Calculated properties

| formula | symmetry | system | theory | remark | result |
|---|---|---|---|---|---|
| Ia-3 phase of In<sub>2</sub>O<sub>3</sub> with bromine incorporated at 1.04% of its oxygen sites (4.8×10²⁰ dopants per cm³) | - | periodic array of neutral dopants, at the undoped r2SCAN lattice | DFT-r2SCAN | not checked against measurements | SOC-induced change in E<sub>F</sub> − E<sub>CBM</sub> (undoped host, rigid-band approximation, same electron concentration) -0.001 eV |
| first intermediate in the aqueous cleavage of the Si-N bond of SiF3-N(SiH3)2 (a cluster model of silicon nitride) by H2O2 (keeping its O-O bond) | - | 3 further explicit waters, etchant at 1 mol/L, associative path; at this point: adduct | ωB97M-V/SMD//B3LYP-D4 | - | WBI of the Si–N bond to the leaving group 0.75; IAO partial charge of the central Si 1.97 e; partial charge on the leaving nitrogen from intrinsic atomic orbital analysis -1.33 e; Wiberg bond index (WBI) for the new Si-O bond 0.57 |
| unsupported (0001) nanosheet of 7 cation layers taken from the wurtzite polymorph of AlN (P6_3mc) | - | 2×2 cell, with 3 × (OH⁻ added on the positive face and H⁺ added on the negative face), doped with 1 Sc for Al per 33 Å² cell, dopants in the middle layers | LDA on r2SCAN+rVV10 geometries | not checked against measurements | solution energy (taking up rock-salt ScN and giving off wurtzite AlN) 1.384 eV per Sc |
| α-Al2O3 | R-3c | C on Al's site next to Zr on Al's site, charge +1, spin 1/2, about C3 symmetry, nucleus: Zr with 6 O at 2.00 to 2.10 Å, part of the defect, 3.07 Å from the atom with the most spin | r2SCAN on HSE06 geometries | this charge is never the stable one; the isotropic part is numerically unsure by about 3 MHz; the isotropic part lacks core polarization; in a test radical the isotropic part was over 25% off the all-electron value | a<sub>iso</sub>(⁹¹Zr) 5.65 MHz |
| COOH adsorbed on Mo(110) precovered with 1.1 PhMe per nm² | - | 1.75 nm² cell | optB88-vdW//rev-vdW-DF2 | the same calculation in rev-vdW-DF2 missed its lab check on clean surfaces | formation energy relative to H<sub>2</sub>O(g), CH<sub>4</sub>(g) and H<sub>2</sub>(g) 0.47 eV |
| gaseous AlH(CF3) | - | name: hydrido(trifluoromethyl)aluminium | binary-encounter-Bethe (BEB) theory on G0W0 levels//ωB97X-D3(BJ) | not checked against measurements | total electron-impact ionization cross section at 10 eV 0.139 Å²; total electron-impact ionization cross section at 12 eV 0.412 Å²; total electron-impact ionization cross section at 15 eV 0.987 Å²; total electron-impact ionization cross section at 20 eV 2.46 Å²; total electron-impact ionization cross section at 30 eV 5.07 Å²; total electron-impact ionization cross section at 50 eV 7.47 Å² |
| cubic Y<sub>2</sub>O<sub>3</sub> | - | N–Ge defect pair (N<sub>O</sub>–Ge<sub>Y</sub>), charge +3, spin 1/2, on the Y site with 6 O at a mean 2.28 Å, about C1 symmetry, nucleus: O with 1 Ge at 1.94 Å and 3 Y at 2.34 to 2.40 Å, 2.87 Å from the atom with the most spin | r2SCAN on HSE06 geometries | in a test radical the isotropic part was over 25% off the all-electron value | ¹⁷O isotropic hyperfine coupling constant -8.74 MHz; ¹⁷O anisotropic hfi parameter (A∥ − a)/2 -4.02 MHz |
| amorphous SnO2 | - | reaction Sn-O + CH3OH → Sn-OCH3 + H-O of one molecule with one Sn-O bond, at one 1.92 Å bond picked for a low transition state, with the attacked Sn bonded to 6 O, and the leaving O to 2 Sn at an angle of 140° to the bond | PBE0-D3(BJ) on r2SCAN+rVV10 geometries | barely checked against measurements; a learned potential made the glass; other bonds change too; probably about 0.2 eV too low, to judge by coupled cluster on molecules; the search is unsure in glasses with a metal; the attacked bond doesn't fully break | energy of the transition state with respect to the separated reactants (free molecule and glass) 1.22 eV |
| monoclinic Ga<sub>2</sub>O<sub>3</sub> | - | substitutional Te impurity at the O site (Te<sub>O</sub>), charge +1, spin 1/2, on the O site with 3 Ga at a mean 1.91 Å, about Cs symmetry, nucleus: Ga with 3 O at 1.82 to 1.83 Å and 1 Te at 2.51 Å, 2.51 Å from the atom with the most spin | PBEsol on HSE06 geometries | this charge is never the stable one | C<sub>Q</sub>(⁶⁹Ga) 45.2 MHz; net spin within the atom's Voronoi cell 0.004 electrons |
| Si-Ge bond oxidation by H<sub>2</sub>O<sub>2</sub> + HF in water (SiGe, cluster model Si(GeH<sub>3</sub>)<sub>2</sub>(OH)-GeH<sub>3</sub>) | - | 3 further explicit waters, etchant at 1 mol/L, its parts already together, multistep oxidation | r2SCAN-D4/SMD//B3LYP-D4 | this method missed its lab check; a structure keeps a stray imaginary mode; ωB97M-V's barriers for Ge and SiGe are far above those from measured etch rates | ΔG‡(25 °C, largest rise from reactants or any earlier minimum) 80.0 kJ mol⁻¹; log10 of the per-bond transition state theory rate in s⁻¹ at 25 °C with 1 M preformed etchant complex -1.2 |
| amorphous ternary oxide containing gallium and zinc in a mole ratio of 1 to 2 | - | Zn atom (bonded to 4 O; 2.86 Å from the defect) at an O vacancy (charge +2; the missing O was bonded to 1 Ga and 3 Zn; nearest metals Zn at 2.1 Å, Ga at 2.3 Å, Zn at 2.5 Å, Zn at 2.7 Å and Zn at 2.9 Å) | LAK on r2SCAN geometries | such values missed their lab check; a learned potential made the glass; includes a lasting rearrangement of the glass | C_Q (e²qQ/h) of ⁶⁷Zn -20.2 MHz |
| amorphous ternary oxide containing indium and zinc in a mole ratio of 1 to 5 | - | Zn atom (bonded to 3 O at 1.86 to 1.94 Å), defect-free, quenched sample 6 | DFT-r2SCAN | such values missed their lab check; a learned potential made the glass | C_Q (e²qQ/h) of ⁶⁷Zn 50.7 MHz; electric field gradient asymmetry parameter 0.55 |
| Pt3 adsorbed on clean wurtzite ZnO(10-10) | - | lowest form found, unreacted with the surface | DFT-PBEsol | the same calculation in r2SCAN+rVV10 missed its lab check; the intact adatom is only metastable; rests on an intact structure that is metastable against reacting with the surface; the flat form isn't level | cluster binding energy per atom vs. separated adatoms on the surface (positive = bound) 1.21 eV; single-atom removal energy, referenced to an isolated adatom on the surface 2.43 eV |
| dimerized Si(100)-(2×1) with one terminal Si-Cl bond per dimer atom | - | etch step ClF3(g) → ClF (near the surface, with no covalent bond to it) + F (held as an anion, near the surface but with no covalent bond to it) + F (on the site's own Si), with the surface's Si-Si parted (the first reaction of ClF3 near the Si-Si dimer bond of (*Si)2(*SiCl)SiCl), 1.18 nm² cell | r2SCAN+rVV10 | - | ZPE(TS) − ZPE(adsorbed reactant) -0.04 eV; ZPE(TS) − ZPE(separated reactants) -0.02 eV; zero-point energy correction to the adsorption energy prior to reaction 0.01 eV |
| amorphous indium gallium zinc oxide with an atomic ratio of In:Ga:Zn = 2:1:1 | - | In atom (neighbours O at 2.07, 2.14, 2.16 and 2.20 Å; H at 1.80 Å; nearest metal Ga at 3.03 Å; 1.8 Å from the defect) at an O vacancy holding two H (charge 0; as two H on metals; the missing O was bonded to 3 In; nearest metals In at 1.9 Å, In at 2.1 Å, In at 2.3 Å, In at 3.1 Å and Ga at 3.4 Å) | DFT-r2SCAN | such values missed their lab check, which had only other elements; a learned potential made the glass | C_Q(¹¹⁵In) -249 MHz; electric field gradient asymmetry parameter 0.66 |
| Ge-I | - | Co at an interstitial site (Co<sub>i</sub>), charge +1, 2 unpaired electrons | DFT-PBEsol | the host's gap nearly or wholly closes in this functional; sensitive to a small gap between the defect's levels | on-site IFC of Co (isotropic) 2.0 eV/Å² |
| HfZrO<sub>4</sub> | Pc | Sr–Sc defect pair (Sr<sub>Hf</sub>–Sc<sub>Hf</sub>), polar orthorhombic phase, Hf and Zr in alternate (001) planes, charge 0, spin 1/2, about C1 symmetry, nucleus: Zr with 7 O at 2.02 to 2.32 Å, 2.12 Å from the atom with the most spin | r2SCAN on HSE06 geometries | a lower, rearranged state exists; the isotropic part lacks core polarization; in a test radical the isotropic part was over 25% off the all-electron value | ⁹¹Zr anisotropic hyperfine coupling constant b (A∥ = a + 2b) 0.82 MHz |
| wet chemical oxidation of the Ga-P bond in GaP (cluster model Ga(OH)<sub>2</sub>(H<sub>2</sub>O)-PH<sub>2</sub>) by aqueous H<sub>2</sub>O<sub>2</sub> | - | 6 further explicit waters, etchant at 1 mol/L, multistep oxidation | LC-ωPBE-D3(BJ)/SMD//B3LYP-D4 | this method missed its lab check; includes the metal's uptake of water; the metal may hold too few waters | free energy of the product complex with respect to the isolated reactants at 25 °C -365.7 kJ mol⁻¹ |
| clean W(110) | - | Al atom (bonded to 3 C, and to 3 W of the surface) of intact adsorbed AlMe3, coverage 0.88 per nm² | RPBE ΔSCF on r2SCAN+rVV10 geometries | its lab check passed, but had no case like this; its calibration, in a metal, may not carry over; at best metastable, as a reacted form is lower | Al 2p3/2 core-level binding energy (CLBE, Fermi-level reference, aligned to one measured peak) 72.22 eV |
| wurtzite AlN | - | Zn–Ti defect pair (Zn<sub>Al</sub>–Ti<sub>Al</sub>), charge -1, spin 1/2, about Cs symmetry, nucleus: N with 2 Al at 1.84 Å, 1 Ti at 1.90 Å and 1 Zn at 2.05 Å, 1.9 Å from the atom with the most spin | DFT-HSE06 | - | integrated p spin density inside the atomic PAW sphere -0.016 electrons |
| the Σ3 (111)[1-10] symmetric tilt grain boundary in fluorite NiSi2 | - | pulled along its normal at 0 K with the lateral lattice held, 30-site bicrystal 3.8 Å across at its narrowest with boundaries 16 Å apart, 450 eV cutoff, strain counted from the clean bicrystal's length, tension positive | DFT-PBEsol | - | σ<sub>n</sub> at ε = 0% 0.3 GPa; σ<sub>n</sub> at ε = 3% 6.9 GPa; σ<sub>n</sub> at ε = 6% 11.8 GPa; σ<sub>n</sub> at ε = 9% 13.9 GPa |
| Si-Si bond of SiHF-Si on an edge of an H-terminated ten-atom silicon cluster (a (100) surface model), oxidized by peroxyacetic acid in the presence of HF in water | - | 3 further explicit waters, etchant at 1 mol/L, its parts already together, multistep oxidation | r2SCAN-D4/SMD//B3LYP-D4 | this method missed its lab check | ΔG‡(25 °C, largest rise from reactants or any earlier minimum) 41.4 kJ mol⁻¹; log10 of the per-bond transition state theory rate in s⁻¹ at 25 °C with 1 M preformed etchant complex 5.5 |
| initially bare Nb(110), after adsorbing 4.3 I per nm² | - | reaction HI(g) → I(surface) + 1/2 H2(g), 0.92 nm² cell | RPBE//r2SCAN+rVV10 | r2SCAN+rVV10 missed its lab check | integral reaction energy at this coverage, averaged from zero coverage -2.31 eV |
| cubic BAs | F-43m | substitutional Mn impurity at the B site (Mn<sub>B</sub>), in its lowest form at each charge | DFT-HSE06 | not checked against measurements | one third of the trace of the isotropic elastic dipole tensor, Tr(P)/3, in the -1 charge state with the Fermi energy at the valence-band edge (positive if the defect expands the lattice) 16.4 eV |
| 4H-SiC | - | Sc–O defect pair (Sc<sub>Si</sub>–O<sub>C</sub>), on the hexagonal site of C and the quasi-cubic site of Si, net spin 0 μB at charge +1 and 1 μB at charge 0 | DFT-HSE06 | - | configuration coordinate displacement ΔQ for the +1/0 transition 2.73 amu^½ Å; max. atomic displacement, +1/0 0.50 Å |
| amorphous ternary oxide containing gallium and zinc in a mole ratio of 5 to 1 | - | O atom (of a hydroxyl; neighbours Ga at 1.90 Å (which has 4 O), Ga at 2.04 Å (5 O); H at 0.982 Å; 0.98 Å from the defect) at interstitial H (charge +1; as a hydroxyl; nearest metals Ga at 2.3 Å, Ga at 2.4 Å, Ga at 2.6 Å, Zn at 2.6 Å and Ga at 3.1 Å), 1 eV broadening, energy scale calibrated to ZnO's measured peak | r2SCAN with a full core hole | such values missed their lab check; a learned potential made the glass | photon energy at which the O K-edge absorption cross section first reaches 0.25 Mb 534.17 eV; center of mass of the O K-edge XAS spectrum between 528 and 548 eV 539.63 eV; X-ray absorption peak energy E<sub>p</sub> (O K edge, 1st of 2 peaks) 536.8 eV; energy position of oxygen K-edge XANES peak 2 of 2 545.8 eV |
| Al-on-Ga substitution close to the interface of a pseudomorphic Al<sub>0.25</sub>Ga<sub>0.75</sub>N layer on GaN(0001) | - | 3.6 Å into the GaN from interface 1, the Ga face, (0001), of GaN against Al0.25Ga0.75N, at a site bonded to 4 N | DFT-HSE06 | one site in one model; shallow levels aren't counted | lowest-energy charge state over the entire GaN bandgap 0.00 e |
| bare TiN(100) | - | Cl atom (bonded to Ti of the surface) of the adsorbed product of the step AlCl3 → AlCl2* + Cl*, coverage 0.86 per nm² | r2SCAN+rVV10 | the product may have lower forms | d(Cl–Ti_surf) 2.32 Å; height relative to the topmost heavy atom of the surface before adsorption 2.4 Å |
| aqueous conversion of [Ge(C6H4O2)2(OH)(H2O)]⁻ (octahedral, singlet, ligand bound by 4 phenolic O) to [Ge(C6H4O2)(C6H5O2)(OH)2]⁻ (trigonal bipyramidal, singlet, ligand bound by 3 phenolic O, protonated at phenolic O) | - | balanced by liquid water; ligand, in any protonation state: catecholate | r2SCAN-D4/SMD//B3LYP-D4 with no outer waters | not checked against measurements | standard Gibbs energy change at 25 °C 13.6 kJ mol⁻¹ |
| otherwise uncovered (110) surface of GaSb | - | reaction CH3* + H* → CH4(g) (recombinative desorption) at two top atoms that face each other across a trough (Ga-CH3 and Sb-H), 1.58 nm² cell | transition-state theory on ωB97M-V//r2SCAN+rVV10 | r2SCAN+rVV10 missed its lab check on barriers | log10 of the rate constant in s⁻¹ at 400 °C 2.0; log10 of the rate constant in s⁻¹ at 550 °C 3.9; log10 of the rate constant in s⁻¹ at 700 °C 5.2 |
| amorphous HfO<sub>2</sub> on an amorphous SiO<sub>2</sub> substrate | - | Si atom (bonded to 4 O at 1.61 to 1.66 Å; bonded to the added O; 0.9 Å into the amorphous SiO2 from the interface) at interstitial O (charge -2; 0.3 Å into the amorphous SiO2 from the interface) in a stack | HSE06 ΔSCF | atoms' shifts narrowly missed their lab check; one small model of the interface; includes a wider rearrangement of the stack; atoms move off their sites; the frozen core made Si's shifts 12% too large in test molecules | Si 2p BE shift vs. the same atom without the defect -0.46 eV |
| splitting of SiCl<sub>3</sub>CH<sub>3</sub>* into CH<sub>3</sub>* and SiCl<sub>3</sub>* on the (010) face of NiSi terminated by nickel and silicon (b the shortest axis, c the longest) | - | - | harmonic transition-state theory on optB88-vdW//rev-vdW-DF2 | the same calculation in rev-vdW-DF2 missed its lab check on barriers; a lower path, on which other bonds change too, may exist; only an estimate, as no saddle converged | log10(k<sub>f</sub>/s⁻¹) at 200 °C -5.2; log10(k<sub>f</sub>/s⁻¹) at 300 °C -2.1; log10(k<sub>f</sub>/s⁻¹) at 400 °C 0.0; log10 of the reverse rate constant in s⁻¹ at 300 °C, per site at unit coverages -8.9; log10 of the reaction probability per incident gas molecule at 300 °C -13.9 |